Simulation summary

Formula, Symmetry, System, Theory, tin isomer shift referenced to SnO2 or CaSnO3 [mm/s], Quadrupole splitting (QS) at the Sn site [mm/s], Principal component of the electric field gradient at the tin site [×10²¹ V/m²], Asymmetry parameter η of the Sn EFG tensor
SnPu2K2S6, C2/m, recoil-free γ-ray resonance absorption by tin-119, r2SCAN+rVV10, 1.29, 0.37, -4.43, 0.32
Ba5In2Sn, I4/mcm, 119Sn Mössbauer spectrum, DFT (r2SCAN), 1.93, -0.19, 2.29, 0.00